Calculated properties

1. Al3Ti [I4/mmm], free-standing 2.97 nm thick (112) film, D022 structure, 13 atomic layers, 300 K, current along [11-1], by projection on atomic spheres: r2SCAN meta-GGA (remark: magnetic here, unlike the bulk, perhaps spuriously; functionals differ widely on its moments) ballistic conductance projected onto layer 1 from the top (Al + Ti), normalized to the total 10.2 %, ballistic conductance projected onto layer 2 from the top (Al + Ti), normalized to the total 7.1 %, ballistic conductance projected onto layer 3 from the top (Al + Ti), normalized to the total 6.8 %, ballistic conductance projected onto layer 4 from the top (Al + Ti), normalized to the total 7.0 %, ballistic conductance projected onto layer 5 from the top (Al + Ti), normalized to the total 7.5 %, ballistic conductance projected onto layer 6 from the top (Al + Ti), normalized to the total 7.7 %
2. Nb [Im-3m], free-standing 0.7 nm thick (110) film, 3 atomic layers, with 6.4 O atoms/nm² adsorbed in an ordered layer on the top face, 300 K, current along [1-1-1], by projection on atomic spheres: r2SCAN meta-GGA ballistic conductance fraction on the O adatoms 2.0 %, layer-resolved ballistic conductance fraction (layer 1 from the top) 33.2 %, layer-resolved ballistic conductance fraction (layer 2 from the top) 25.3 %, layer-resolved ballistic conductance fraction (layer 3 from the top) 39.4 %
3. Al3Hf [#139], freestanding 3.05 nm (112) film, D0₂₂ (tI8) phase, 13-atomic-layer film, temperature 300 K, current flowing along [11-1], split by atomic-sphere projection: r2SCAN meta-GGA ballistic conductance projected onto layer 7 from the top (Al + Hf), normalized to the total 7.0 %
4. PtAl2 [#225], freestanding 0.63 nm (110) film, 3-layer slab at 300 K, current in the [1-10] direction, from site projections within atomic spheres: r2SCAN meta-GGA ballistic conductance projected onto layer 1 from the top (Al + Pt), normalized to the total 31.1 %, ballistic conductance projected onto layer 2 from the top (Al + Pt), normalized to the total 37.7 %
5. MoSi2 [#139], freestanding 1.19 nm (101) film, 12 atomic layers thick, terminated on each side by Si 0.99 Å above the next Mo plane before relaxation, ordered top-side N adsorption at 7.4×10¹⁴ atoms/cm², [010] transport at 300 K, resolved by projection onto atom-centered spheres: r2SCAN meta-GGA (remark: partly reconstructed from the ideal cut) ballistic conductance projected onto layer 6 from the top (Si), normalised to the total 1.2 %, ballistic conductance projected onto layer 7 from the top (Si), normalised to the total 0.7 %, ballistic conductance projected onto layer 8 from the top (Mo), normalised to the total 14.0 %, ballistic conductance projected onto layer 9 from the top (Si), normalised to the total 1.4 %, ballistic conductance projected onto layer 10 from the top (Si), normalised to the total 1.6 %, ballistic conductance projected onto layer 11 from the top (Mo), normalised to the total 31.7 %
6. NbP [#109], freestanding 1.09 nm (112) film, asymmetric slab of 10 atomic layers, ordered Cl adlayer of 3.4 atoms/nm² on the Nb-terminated top surface, T = 300 K, transport along [1-10], projected onto atomic spheres: r2SCAN meta-GGA (remark: magnetic here, unlike the bulk, perhaps spuriously; functionals differ widely on its moments) ballistic conductance projected onto layer 6 from the top (P), normalised to the total 0.8 %, ballistic conductance projected onto layer 7 from the top (Nb), normalised to the total 11.0 %, ballistic conductance projected onto layer 8 from the top (P), normalised to the total 0.7 %, ballistic conductance projected onto layer 9 from the top (Nb), normalised to the total 31.6 %, ballistic conductance projected onto layer 10 from the top (P), normalised to the total 1.9 %